Simulation summary

m-hafnium(IV) oxide, Cu-Ba pair (Cu<sub>i</sub>–Ba<sub>Hf</sub>), charge -3, atom: Cu with 3 O at 1.94 to 2.47 Å and 4 Hf at 2.57 to 2.78 Å, part of the defect; PBEsol ΔSCF on r2SCAN geometries (remark: such values missed their lab check, which had only other elements); Cu 2p binding energy minus that of copper substituting for hafnium in charge state -3 1.97 eV
α-Al2O3 (R-3c), Ga on Al's site next to interstitial Cu, charge +1, atom: Cu with 6 O at 2.05 to 2.07 Å and 2 Al at 2.18 to 2.20 Å, part of the defect; r2SCAN ΔSCF (remark: such values missed their lab check, which had only other elements); Cu 2p binding energy minus that of copper substituting for aluminum in charge state -2 2.72 eV; initial-state Cu 2p binding-energy shift with respect to the Cu_Al defect with charge -2 2.58 eV; final-state screening term in ΔE<sub>B</sub>(Cu 2p) relative to Cu_Al(q = -2) 0.14 eV